Simulation summary

NaTl2InCl6 (#87) by r2SCAN+rVV10 → average atomic basin volume of sodium from Bader analysis 8.5 Å^3, average atomic basin volume of thallium from Bader analysis 32.1 Å^3, average atomic basin volume of indium from Bader analysis 13.2 Å^3, average atomic basin volume of chlorine from Bader analysis 30.2 Å^3
Ca2LaYS4 (#10) by r²SCAN → average atomic basin volume of calcium from Bader analysis 13.3 Å^3, average atomic basin volume of lanthanum from Bader analysis 22.0 Å^3, average atomic basin volume of yttrium from Bader analysis 15.9 Å^3, average atomic basin volume of sulfur from Bader analysis 30.1 Å^3
AlCr5S8 (#216) by r²SCAN → average atomic basin volume of aluminum from Bader analysis 5.7 Å^3, average atomic basin volume of chromium from Bader analysis 10.8 Å^3, average atomic basin volume of sulfur from Bader analysis 24.3 Å^3
LaRhCu (#187) by r²SCAN → average atomic basin volume of lanthanum from Bader analysis 21.6 Å^3, average atomic basin volume of rhodium from Bader analysis 23.9 Å^3, average atomic basin volume of copper from Bader analysis 17.3 Å^3